DFT results

K2FCl in P4/mmm was studied in PET-MAD-S 1.6 (machine-learned potential), where its C44 equals 9.03 GPa, its isotropic Poisson ratio (VRH) equals 0.259, its vL (polycrystal) equals 4.451 km s⁻¹, its vt (polycrystal) equals 2.538 km s⁻¹ and its θD from the mean sound velocity equals 283.1 K.
AlIn3N2As2 in Pm (uniaxial strain ε = -1.5% along [100]) was studied in DFT (PBEsol), where its cell volume per atom equals 19 Å³ per atom.
Within LAK, W2Ag in Fmmm (remark: doubtful: it includes the strain energy of another functional's geometry) is found to have an E_form of 0.6 eV/atom.
Within DFT (PBEsol), Zr4CBi4 in I4/mmm is found to have a cell volume per atom of 31 Å³ per atom.
Within DFT (PBEsol), ZrNbO4 in P4/mmm is found to have an a of 3.552 angstrom, a c-axis lattice parameter of 4.971 angstrom, a volumetric mass density of 6.570 g/cm^3, an average nearest-neighbor distance of 2.157 angstrom, a shortest O nearest-neighbour distance of 2.151 angstrom and a largest O–ligand distance in the first coordination shell of 2.543 angstrom.
GeHfO4 in Cmmm (uniaxial strain ε = -2.4% along [001]) was studied in SevenNet-l3i5 (machine-learned potential), where its energy difference ΔE with respect to the unstrained lattice equals 6.687 meV/atom and its longitudinal stress in uniaxial tension (+) or compression (−) equals -8.014 GPa.
Within PBEsol+U, WMoO6 in Fm-3m ((001)-plane biaxial strain: +3%) is found to have a cell volume per atom of 14 Å³ per atom.
Within DFT (PBEsol), Sn2Ge2SSe3 in R-3m ((0001)-plane biaxial strain: +2.4%) is found to have an εzz (z normal to the (0001) plane) of -2.330 %.
Within PET-OMat-S (machine-learned potential), TaIr2NiSi4 in Pm is found to have a lowest optical phonon frequency at Γ (imaginary shown as negative) of 69.43 1/cm.
Pb2MgSe2Te in P-3m1 (+2.4% strain along [0001], no Poisson relaxation) was studied in DFT (PBEsol), where its lowest optical phonon frequency at Γ (imaginary shown as negative) equals 48.13 1/cm.
Within LAK, VWO5 in Pmn21 ((001)-plane biaxial strain: -2.4%) is found to have a magnetic moment per atom of 0.1 μ_B/atom.
Zn6S3Te2Se in P31m was studied in PET-OMAD-S (machine-learned potential), where its G_VRH equals 27.65 GPa, its aggregate Young's modulus Y (VRH) equals 72.15 GPa, its C11 equals 102.3 GPa, its C12 equals 44.97 GPa, its C13 equals 35.07 GPa and its C33 equals 118.7 GPa.